Task: estimate the r2SCAN+rVV10 result for CuAlSi₂As₄ (space group P4̄2m).
Answer: bulk modulus 84 GPa